CrPd₆In (space group P4/mmm), ε_[100] = +1.5%, uniaxial by DFT-PBEsol -> volume 14.9 Å3/atom
Pb₃SnMgTe₅ (space group R3m), ε_[112̄0] = -1%, uniaxial by PET-OMAD-S (machine-learned potential) -> strain energy 0.353 meV/atom, stress along the uniaxial loading direction (positive for tension) -0.365 GPa
Ti6Sn2As (space group P-62m) by PET-MAD-S 1.6 (machine-learned potential) -> stiffness matrix element C44 64.42 GPa, Poisson's ratio (Hill) 0.348, speed of sound (longitudinal, polycrystalline) 5.178 km/s, polycrystalline transverse sound velocity 2.500 km/s, Debye temperature (elastic) 319.6 K
lead metaniobate (PbNb₂O₆) (space group Pmma) by DFT-r2SCAN -> theoretical lowest direct band-gap energy E_dir 2.858 eV
HfZrAg (space group I4mm) by DFT-r2SCAN -> D_calc 10.04 g cm⁻³, average nearest-neighbor distance 2.994 angstrom, lattice parameter along the a axis 3.231 angstrom, lattice parameter c 11.96 angstrom, shortest distance between silver and a neighbouring atom 2.961 angstrom
IrCo₆Ni₅ (space group Cmmm) by PET-OMat-S (machine-learned potential) -> volume 11.2 Å3/atom
Tl₂CdGeO₄ (space group I4̄) by rMGGAC (remark: doubtful) -> electron effective mass m* 0.72 m_e
UNi₄Al (space group F4̄3m), (001) in-plane biaxial strain of +1% by r²SCAN+rVV10 -> volume 13.2 Å3/atom